low-density non-crystalline InGaZnO4 (mass density 5.53 g/cm³), O atom (bonded to 1 In, 2 Ga and 1 Zn; 3.75 Å from the defect) at an O vacancy holding one H (charge -1; as H on metal; the missing O was bonded to 2 In and 1 Zn; nearest metals In at 2.0 Å, In at 2.1 Å, Zn at 2.7 Å, Zn at 3.5 Å and In at 3.6 Å) by LAK on r²SCAN geometries (remark: such values missed their lab check; a learned potential made the glass; it may ionize in a larger cell; metals trap two of the electrons, and in HSE06 such forms are almost never as stable as charge +1) → ¹⁷O QCC (C_Q) 4.41 MHz
a-InGaZnO (In:Ga:Zn = 10:1:1), O atom (bonded to 3 In; 2.61 Å from the defect) at interstitial H (charge +1; as a hydroxyl; nearest metals In at 2.5 Å, In at 2.6 Å, In at 2.8 Å, In at 2.9 Å and In at 2.9 Å) by HSE06 on r²SCAN geometries (remark: such values missed their lab check; a learned potential made the glass; the structure isn't a minimum in HSE06; includes a lasting rearrangement of the glass) → ¹⁷O QCC (C_Q) 6.00 MHz